Calculated properties

Task: estimate the optB88-vdW//rev-vdW-DF2 result for the reaction C2H5* → CH3* + CH2* on N-terminated ε-TaN(10-11) (remark: the same calculation in rev-vdW-DF2 missed its lab check).
Answer: activation energy from the adsorbed reactant 1.23 eV

Q: What does DFT (PBEsol) give for the band of the antisymmetric Si-H stretch of SiH3 bonded to O (one mode per cell) at the reacting site before the step O-H* + O-SiH3* → (O)2SiH2* + H2 (earlier: SiH3(NiPr2) binds at O-H and loses NiPr2 as HNiPr2) on a-SiO2 with 4.1 surface OH sites per nm² (1.5 nm² supercell) (remark: one small patch, and a learned potential made the glass)?
A: The average length of the stretching bonds is 1.492 Å.

Q: What does CCSD(T)//ωB97X-D3(BJ) give for the gas-phase dissociation SnH2(tBu) → SnH(tBu) + H (remark: not checked against measurements)?
A: The bond strength (BDE, 0 K) is 2.03 eV.

Q: What does r²SCAN+rVV10 give for the reaction O-H* + Hf(NMe2)4 → O-Hf(NMe2)3* + HNMe2 (Hf(NMe2)4 = tetrakis(dimethylamido)hafnium) at a full inhibitor layer of methanesulfonic acid (bound by MeSO3H + OH* → CH3SO3* + H2O; 4.2 per nm²), less one molecule per cell, on amorphous HfO2 with 6.7 OH per nm² (1.19 nm² cell) (remark: not checked against measurements; one patch of a glass that a learned potential made; the reference layer relaxed to a lower form; the separated products may be too high)?
A: The reaction energy from the separated reactants to the separated products is -0.88 eV.

Q: What does LC-ωPBE-D3(BJ)/SMD//B3LYP-D4 give for the aqueous cleavage of the Si-O bond of Si(OH)3-OAs(OH)2 (a cluster model of arsenic-doped oxide) by HF with H3O⁺ (1 M pre-complexed etchant, +3 explicit H2O, associative route) (remark: this method missed its lab check; the change with temperature is unreliable)?
A: The per-bond log10 TST rate (rate in s⁻¹) for 1 M preassociated etchant at T = 80 °C is 3.4.

Q: What does r²SCAN-D4//ωB97X-D3(BJ) give for the gas-phase ion-pair formation e⁻ + Ti(NEtMe)4 → Ti(NEtMe)3⁺ (rearranged) + NEtMe⁻ + e⁻ (remark: not checked against measurements)?
A: The minimum energy thermochemically required for the reaction at 0 K is 7.83 eV.

Task: estimate the PBEsol on rescaled r²SCAN geometries result for the O–vacancy complex in Zr (space group #194) (O neighboring 5 Zr, incl. vacancy formation, μ_O from H2O with H2 as product) (remark: not checked against measurements; a site further from the vacancy may bind it more).
Answer: heat of solution without zero-point correction -0.93 eV and impurity solution energy after r2SCAN zero-point correction -1.15 eV

Q: What does rev-vdW-DF2 give for scission of SiN(CH3)2* into N(CH3)2* and Si* on an Si-terminated NiSi2(111) surface?
A: The N–Si distance in the transition state, breaking bond is 2.68 Å, the abs(ν_imag) at the TS, rigid slab is 127 1/cm, the net QTAIM charge on the adsorbate in the transition state is -0.37 e and the ZPE difference between transition state and initial state is -0.03 eV.

Task: estimate the RPBE//rev-vdW-DF2 result for the elementary step SiH3Cl* → SiH3* + Cl* on the Si-terminated (011) surface of MnP-type RhSi (axes b < a < c) (remark: not checked against measurements).
Answer: reaction energy relative to isolated adsorbed species, without coadsorbate interactions -1.08 eV

Q: What does r²SCAN ΔSCF on r²SCAN+rVV10 geometries give for a surface Al atom (bonded to 9 Al, and to Mo of the adsorbate; 0.2 Å below the adsorbate-free surface's top heavy atom) beside intact adsorbed MoO2Cl2 on clean Al(111) (adsorbed at an areal density of 0.91/nm²) (remark: its lab check passed, but had no case like this; partly dissociated, with a bond stretched by over 18%; at best metastable, as a reacted form is lower)?
A: The binding energy of the Al 2p3/2 photoemission line (zero at the Fermi level, calibrated using one measured line) is 72.15 eV, the Al 2p3/2 BE shift from the substrate signal is -0.50 eV, the Al 2p3/2 BE shift from the substrate line (initial-state part only) is -0.58 eV and the Al 2p3/2 final-state shift vs. the substrate line is 0.08 eV.

Q: What does TASK give for interstitial H near the interface of pseudomorphic Si on Si0.75Ge0.25(001) (1.3 Å into Si, measured from interface 1, 2 Si bonds (q = +1), 1 Si bonds (q = -1)) (remark: one site in one model; a metastable level in HSE06; the same calculation in HSE06 missed its lab check)?
A: The Fermi level position above the Si0.75Ge0.25 VBM where the stable charge state changes between +1 and 0 is 0.53 eV and the Fermi level position above the Si0.75Ge0.25 VBM where the stable charge state changes between 0 and -1 is 0.42 eV.

Task: estimate the r²SCAN+SOC result for Ru (remark: not checked against measurements).
Answer: resistivity–mean free path product for transport along a, constant-λ approximation 5.18 ×10⁻¹⁶ Ω m², product of bulk resistivity and electron mean free path for current along c, with constant mean free path 3.85 ×10⁻¹⁶ Ω m² and product of bulk resistivity and electron mean free path, averaged over current directions, with constant mean free path 4.64 ×10⁻¹⁶ Ω m²

Q: What does ωB97X-D3(BJ) give for the product complex of the gas-phase reaction CoCp(CO)2 + SiCl(OSiH3)3 → CoCl(CO)2 + Si(OSiH3)3(cyclo[CHCHCHCHCH]) (singlet; second reactant: a molecular model of a chloride; surface modeled: silica)?
A: The Si–C distance (bond formed in the reaction) is 1.88 Å and the Mayer bond order (MBO) of the Si–C bond created during the reaction is 0.98.

Q: What does harmonic transition-state theory on r²SCAN+rVV10//rev-vdW-DF2 give for the decomposition of adsorbed SiH2Br2 to adsorbed SiH2Br and adsorbed Br on the silicon-terminated (10-11) face of hexagonal MoSi2 (remark: the same calculation in rev-vdW-DF2 missed its lab check on barriers; the surface itself rearranges; the saddle is mainly another motion than the bond's breaking; further bonds break past the saddle)?
A: The log10 of the reverse rate constant in s⁻¹ at 300 °C, per site at unit coverages is 0.6.

Q: What does ωB97M(2)//PBE0-D3(BJ) give for the gas-phase reaction MoCl4(OH) → MoCl3(OH) + Cl?
A: The bond dissociation enthalpy at 298 K is 221.7 kJ mol⁻¹.

Q: What does ωB97M-V//ωB97X-D3(BJ) give for the gas-phase fragmentation of GaF⁺ to F⁺ and neutral Ga (remark: not checked against measurements)?
A: The ΔE of dissociation at 0 K is 12.77 eV.

Q: What does HISS + transition-state theory with r²SCAN prefactors give for interstitial H in a-InGaZnO4 at a reduced density of 4.75 g/cm³ (168-atom supercell, sample 6) (remark: a learned potential made the glass; the activation energy is too high, to judge by measurements)?
A: The log10 of the defect diffusion coefficient in cm²/s for charge state +1 at 100 °C is -23.0, the log10 of the defect diffusion coefficient in cm²/s for charge state +1 at 200 °C is -18.5, the log10 of the defect diffusion coefficient in cm²/s for charge state +1 at 300 °C is -15.5 and the log10 of the defect diffusion coefficient in cm²/s for charge state +1 at 400 °C is -13.5.

Task: estimate the r²SCAN on r²SCAN+rVV10 geometries result for the reaction Si-F + H2 → Si-H + HF of one molecule with one Si-F bond in fluorosilicate glass (SiOF) with 7% F (modelled as Si36F8O68) (at one 1.58 Å bond picked as typical, with the attacked Si bonded to F at 1.58, O at 1.61, O at 1.61 and O at 1.61 Å, and the leaving F to 1 Si) (remark: barely checked against measurements; the glass is a bond-switching model; probably about 0.2 eV too low, to judge by coupled cluster on molecules).
Answer: ΔE‡ (relative to the separated gas molecule and glass) 2.66 eV and activation energy relative to the molecule's lowest-energy state next to the bond 2.70 eV

Q: What does LAK on r²SCAN geometries give for an O atom (of a hydroxyl; neighbours Ga at 1.87 Å (which has 4 O), Ga at 1.94 Å (6 O); H at 1.007 Å; 1.01 Å from the defect) at interstitial H (charge +1; as a hydroxyl; nearest metals Ga at 2.3 Å, In at 2.4 Å, Ga at 2.5 Å, Ga at 2.8 Å and In at 3.0 Å) in amorphous In-Ga-Zn oxide (In:Ga:Zn = 2:1:1) (remark: such values missed their lab check; a learned potential made the glass)?
A: The ¹⁷O C_Q is 5.83 MHz and the ηQ is 0.50.

Q: What does CCSD(T)//ωB97X-D3(BJ) give for the reaction WClBr(g) → WBr(g) + Cl(g) (remark: not checked against measurements; a ground state's spin is unsure)?
A: The bond strength (BDE, 0 K) is 4.48 eV.

Q: What does r²SCAN+rVV10 give for MeCN adsorbed on hydroxylated α-Al2O3(0001), with 15.3 bridging OH per nm² (coverage 0.73 per nm², intact)?
A: The shortest H···N hydrogen-bond distance (surface O-H donor) is 2.11 Å, the maximum adsorption-induced C–C bond length change is -0.005 Å, the largest C-H bond length change, adsorbed minus free molecule is 0.005 Å and the largest C-N bond length change, adsorbed minus free molecule is 0.003 Å.

Task: estimate the transition-state theory on CCSD(T)//PBE0-D3(BJ) result for the gas-phase reaction MoBr4 + SiH4 → MoHBr3 + SiH3Br (remark: not checked against measurements; oxidative addition wasn't searched).
Answer: common logarithm of the pseudo-unimolecular rate constant in s⁻¹ at 200 °C with the co-reactant at 100 Pa -7.3, common logarithm of the pseudo-unimolecular rate constant in s⁻¹ at 300 °C with the co-reactant at 100 Pa -5.4 and common logarithm of the pseudo-unimolecular rate constant in s⁻¹ at 400 °C with the co-reactant at 100 Pa -4.0

Task: estimate the ωB97M-V//ωB97X-D3(BJ) result for the gas-phase ion-pair formation e⁻ + ZrCl3(OSiMe3) → ZrCl3⁻ + OSiMe3⁺ (rearranged) + e⁻ (remark: not checked against measurements; a ground state's spin is unsure).
Answer: minimum energy thermochemically required for the reaction at 0 K 10.29 eV

Q: What does r²SCAN+rVV10 give for In-doped wurtzite GaN with In on 8.33% of cation sites (no applied stress, one SQS realization with cell contents Ga44In4N48, uniformly poled (one domain))?
A: The electronic (clamped-ion) part of the piezoelectric coefficient e33 is -0.86 C/m², the internal-strain contribution to the piezoelectric constant e33 is 1.71 C/m² and the clamped-ion elastic constant C33 is 449 GPa.

Q: What does r2SCAN meta-GGA give for a metal with a share of the trapped electrons at an O vacancy holding one H (charge -1; with two electrons trapped on metals) in gallium zinc oxide (amorphous, 1 Ga per 1 Zn) (remark: such values missed their lab check; a learned potential made the glass; most sites are probably less stable than at charge +1)?
A: The absolute ⁶⁷Zn C_Q (mean of 4 sites where that metal is Zn) is 30.1 MHz, the minimum magnitude of the ⁶⁷Zn quadrupolar coupling constant C_Q over 4 sites where that atom is Zn is 20.4 MHz, the ⁶⁷Zn NMR quadrupolar coupling magnitude abs(C_Q), highest of 4 Zn sites is 46.0 MHz, the variability (1 SD) in the magnitude of the ⁶⁷Zn QCC (C_Q) across 4 Zn-occupied sites is 12.1 MHz, the arithmetic mean of the unsigned ⁷¹Ga quadrupole couplings C_Q (eQV_zz/h) at 8 such gallium sites is 23.7 MHz and the minimum absolute ⁷¹Ga quadrupolar coupling constant C_Q among 8 sites where that atom is Ga is 15.7 MHz.

Q: What does HSE06 hybrid DFT give for the Zn_{Mg} defect in Mg1 O1 (ground-state configuration in each charge state) (remark: not checked against measurements)?
A: The donor level (+/0) above Ev is 0.08 eV, the pressure coefficient of the (+1/0) transition level relative to the valence band maximum is -1 meV/GPa and the rate of change with pressure of EC − ET for the (+1/0) level is 66 meV/GPa.

Q: What does PBE0-D3(BJ) give for the gas-phase reaction Pt(guan)2 → Pt(guan) + guan (guan: N,N'-diisopropyl-2-dimethylamidoguanidinato)?
A: The shortest Pt-N distance to the leaving ligand in the reactant is 2.053 Å, the longest Pt–N distance to the leaving group in the reactant is 2.070 Å, the total bond order to the leaving ligand (Wiberg-Mayer analysis) is 0.91, the Bader charge of the leaving ligand in the reactant is -0.35 e and the ΔE_elec for dissociation into unrelaxed fragments is 564 kJ mol⁻¹.

Task: estimate the LAK on r²SCAN geometries result for a Ga atom (bonded to 4 O at 1.84 to 1.89 Å) in amorphous indium gallium zinc oxide with an atomic ratio of In:Ga:Zn = 3:1:2 (pristine, quenched model 2) (remark: such values missed their lab check; a learned potential made the glass).
Answer: C_Q (e²qQ/h) of ⁷¹Ga 27.5 MHz

Task: estimate the optB88-vdW//rev-vdW-DF2 result for layer of F adatoms on the Si-terminated (111) surface of C54-phase TiSi2 (1.36 nm² surface supercell) (remark: not checked against measurements; the surface itself rearranges; at best metastable in rev-vdW-DF2; lies above a mixture of thinner and denser layers in rev-vdW-DF2; may be far too high, as forms that rebuild the surface were set aside).
Answer: integral formation energy per adsorbate at 13.2 nm⁻², referred to gaseous F2 -3.96 eV

Task: estimate the rev-vdW-DF2 on r²SCAN+rVV10 geometries result for one Mg atom on free-standing pristine monolayer GaS (remark: the same calculation in r2SCAN+rVV10 missed its lab check).
Answer: depth of the deepest binding site below the free-atom energy (positive if bound) 0.17 eV and energy at the penetration transition state, referenced to the free atom 1.91 eV

Q: What does B2GP-PLYP-D3(BJ)//ωB97X-D3(BJ) give for the gas-phase dissociative ionization e⁻ + SiMe(OH)3 → SiMe(OH)2 + OH⁺ + 2 e⁻ (remark: not checked against measurements)?
A: The minimum energy thermochemically required for the reaction at 0 K is 18.69 eV.

Q: What does scalar-relativistic r²SCAN give for an isolated P⁰–Au⁰ atom pair (lowest electronic state found, positive when Au carries the partial positive charge)?
A: The dipole moment at R = 2 Å is 1.51 D.